Calculated properties

Cs2FI in P4/mbm was studied in SevenNet-0 (machine-learned potential) (remark: without LO-TO splitting), where its ω_max(Γ) equals 172 cm^-1.